We ran HSE06 on the Cu_{Si} defect in low quartz (silicon(IV) oxide) (charge -1, spin 1, about C2 symmetry, nucleus: O with 2 Si at 1.60 to 1.62 Å, 4.33 Å from the atom with the most spin, mean of 2 alike) and found that its net p spin on the atom (in its PAW sphere) is 0.006 electrons.

When Sn on Al's site in alpha-Al2O3 in R-3c (charge 0, spin 1/2, about C3 symmetry, nucleus: O with 3 Al at 1.85 to 1.97 Å and 1 Sn at 2.21 Å, 2.21 Å from the atom with the most spin, mean of 3 alike) is calculated with HSE06 (remark: this charge is never the stable one), the net p spin on the atom (in its PAW sphere) is 0.024 electrons.

When F on O's site next to interstitial N in monoclinic HfO2 in P21/c (charge +1, spin 1/2, on the O site with 3 Hf at a mean 2.08 Å, about C1 symmetry, nucleus: N with 1 O at 1.39 Å and 4 Hf at 2.20 to 2.92 Å, part of the defect and with the most spin) is calculated with HSE06 (remark: this charge is never the stable one), the net p spin on the atom (in its PAW sphere) is 0.501 electrons.